At the HSE06 hybrid DFT level, orthorhombic chromium monoboride shows a calculated Eg of 0.00 eV. Experimentally, CrB (Cmcm) has a band gap of 0 eV (orthorhombic, Bf type, metallic, no gap).

At the DFT (PBEsol) level, BiCsS2 [R3m] shows a calculated Eg of 1.16 eV. Experimentally, BiCsS2 (β, CsSbS2 type, P21/c) has a band gap of 1.43 eV.